Calculated properties

rhombohedral Hf2Al2Si2C5 in R3m, point defect Cd_Al (3-fold site), on 1 of 8 sublattice sites by r2SCAN+SOC => electronic DOS in a window of about ±0.4 eV centered on the Fermi energy 0.133 states/eV per atom